{"formula": "AlGa₂InN₂P₂", "sg": "P1, #1", "xc": "r²SCAN", "⟨dNN⟩ for Ga [angstrom]": 2.038}